DFT results

HSE06@PBE gives α-quartz GeO₂ a calculated minimum direct energy gap of 5.508 eV. When it is measured, the band gap is 6.6 eV (hexagonal, quartz type).
HSE06@PBE predicts that the (0001) surface of CaMg2Sb2 in P-3m1 (14.9 Å film) has a calculated minimum direct energy gap of 2.318 eV.
PBE gives the (100) surface of LiCuS2 in Pnnm (5.8 Å film) a calculated minimum direct energy gap of 1.275 eV.
HSE06@PBE gives the (112̄0) face of HfSiC₂ in R3m (9.9 Å film) a calculated minimum direct energy gap of 1.739 eV.